Ba2Ag4Zn3In (P-4m2) / r2SCAN / mean Bader basin volume V_Bader of Ba: 27.5 Å3 / mean Bader basin volume V_Bader of Ag: 25.6 Å3 / mean Bader basin volume V_Bader of Zn: 19.7 Å3 / mean Bader basin volume V_Bader of In: 25.5 Å3
C14H26Cl4Hg2N2O4P2S2 (P-1) / r2SCAN+rVV10 / mean Bader basin volume V_Bader of S: 31.2 Å3 / mean Bader basin volume V_Bader of Cl: 31.7 Å3
Ca1 In5 (Immm) / r2SCAN / mean Bader basin volume V_Bader of Ca: 15.1 Å3 / mean Bader basin volume V_Bader of In: 28.3 Å3
perovskite CaCoH3 / r2SCAN / mean Bader basin volume V_Bader of Ca: 12.2 Å3 / mean Bader basin volume V_Bader of Co: 12.5 Å3 / mean Bader basin volume V_Bader of H: 6.4 Å3
Au2 Ni1 Zn1 (P4mm) / r2SCAN / mean Bader basin volume V_Bader of Ni: 11.5 Å3 / mean Bader basin volume V_Bader of Au: 18.0 Å3 / mean Bader basin volume V_Bader of Zn: 11.1 Å3
I4 Na1 Pu1 (C2/m) / r2SCAN+rVV10 / mean Bader basin volume V_Bader of Na: 10.0 Å3 / mean Bader basin volume V_Bader of Pu: 22.8 Å3 / mean Bader basin volume V_Bader of I: 52.3 Å3
La6As2P3Se (C2/m) / r2SCAN+rVV10 / mean Bader basin volume V_Bader of La: 22.7 Å3 / mean Bader basin volume V_Bader of As: 35.2 Å3 / mean Bader basin volume V_Bader of P: 33.0 Å3 / mean Bader basin volume V_Bader of Se: 33.7 Å3
La2RhPd3As4 (P-4m2) / r2SCAN / mean Bader basin volume V_Bader of La: 21.5 Å3 / mean Bader basin volume V_Bader of Rh: 19.2 Å3 / mean Bader basin volume V_Bader of Pd: 18.6 Å3 / mean Bader basin volume V_Bader of As: 19.1 Å3
Ag1 In1 S2 (R-3m) / r2SCAN / mean Bader basin volume V_Bader of Ag: 28.5 Å3 / mean Bader basin volume V_Bader of In: 15.0 Å3 / mean Bader basin volume V_Bader of S: 26.3 Å3
C16H13N3O (Pc) / r2SCAN+rVV10 / mean Bader basin volume V_Bader of C: 10.1 Å3 / mean Bader basin volume V_Bader of H: 6.0 Å3 / mean Bader basin volume V_Bader of O: 16.3 Å3 / mean Bader basin volume V_Bader of N: 14.9 Å3
C9H11Cd2NO13 (P-1) / r2SCAN+rVV10 / mean Bader basin volume V_Bader of N: 12.3 Å3 / mean Bader basin volume V_Bader of H: 2.2 Å3 / mean Bader basin volume V_Bader of Cd: 14.1 Å3 / mean Bader basin volume V_Bader of C: 6.8 Å3 / mean Bader basin volume V_Bader of O: 16.1 Å3
Ba3 Gd1 S6 Ti1 (R-3c) / r2SCAN+rVV10 / mean Bader basin volume V_Bader of Ba: 26.1 Å3 / mean Bader basin volume V_Bader of Gd: 17.7 Å3 / mean Bader basin volume V_Bader of Ti: 9.8 Å3 / mean Bader basin volume V_Bader of S: 29.7 Å3
Pd8Zn2Bi (C2/m) / r2SCAN / mean Bader basin volume V_Bader of Pd: 16.2 Å3 / mean Bader basin volume V_Bader of Zn: 11.1 Å3 / mean Bader basin volume V_Bader of Bi: 18.5 Å3
La2 Ru3 Si5 (P4/mnc) / r2SCAN / mean Bader basin volume V_Bader of La: 20.3 Å3 / mean Bader basin volume V_Bader of Ru: 18.5 Å3 / mean Bader basin volume V_Bader of Si: 15.4 Å3
In3 Ir2 Sr3 (C2/m) / r2SCAN / mean Bader basin volume V_Bader of Sr: 21.1 Å3 / mean Bader basin volume V_Bader of Ir: 28.3 Å3 / mean Bader basin volume V_Bader of In: 35.6 Å3
C17H13FN2OS (P-1) / r2SCAN+rVV10 / mean Bader basin volume V_Bader of C: 10.0 Å3 / mean Bader basin volume V_Bader of H: 6.0 Å3 / mean Bader basin volume V_Bader of O: 18.6 Å3 / mean Bader basin volume V_Bader of N: 12.6 Å3 / mean Bader basin volume V_Bader of S: 30.4 Å3 / mean Bader basin volume V_Bader of F: 14.6 Å3
Ca2 Ga4 Ir1 Pt3 (P-4m2) / r2SCAN / mean Bader basin volume V_Bader of Ca: 13.5 Å3 / mean Bader basin volume V_Bader of Ir: 23.0 Å3 / mean Bader basin volume V_Bader of Pt: 26.0 Å3 / mean Bader basin volume V_Bader of Ga: 14.3 Å3
Gd4 Mg1 Rh1 (F-43m) / r2SCAN / mean Bader basin volume V_Bader of Gd: 26.5 Å3 / mean Bader basin volume V_Bader of Mg: 27.9 Å3 / mean Bader basin volume V_Bader of Rh: 32.0 Å3
RuRh2Zn (P4/mmm) / r2SCAN / mean Bader basin volume V_Bader of Ru: 13.4 Å3 / mean Bader basin volume V_Bader of Rh: 14.8 Å3 / mean Bader basin volume V_Bader of Zn: 11.0 Å3
Ba1 Cu2 Rh3 (P6/mmm) / r2SCAN / mean Bader basin volume V_Bader of Ba: 22.3 Å3 / mean Bader basin volume V_Bader of Rh: 18.7 Å3 / mean Bader basin volume V_Bader of Cu: 12.9 Å3
Cl7 Cs3 Eu2 (I4/mmm) / r2SCAN+rVV10 / mean Bader basin volume V_Bader of Cs: 41.2 Å3 / mean Bader basin volume V_Bader of Eu: 19.3 Å3 / mean Bader basin volume V_Bader of Cl: 36.6 Å3
PtRh2Te6 (P-31m) / r2SCAN+rVV10 / mean Bader basin volume V_Bader of Pt: 20.9 Å3 / mean Bader basin volume V_Bader of Rh: 17.8 Å3 / mean Bader basin volume V_Bader of Te: 27.1 Å3
La3 Pd1 Ru2 (P4/mmm) / r2SCAN / mean Bader basin volume V_Bader of La: 21.0 Å3 / mean Bader basin volume V_Bader of Ru: 24.8 Å3 / mean Bader basin volume V_Bader of Pd: 25.6 Å3
Al1 Ga2 Ge2 Ir1 Sc3 (Amm2) / r2SCAN / mean Bader basin volume V_Bader of Sc: 11.5 Å3 / mean Bader basin volume V_Bader of Ir: 28.5 Å3 / mean Bader basin volume V_Bader of Ga: 16.1 Å3 / mean Bader basin volume V_Bader of Al: 7.7 Å3 / mean Bader basin volume V_Bader of Ge: 26.6 Å3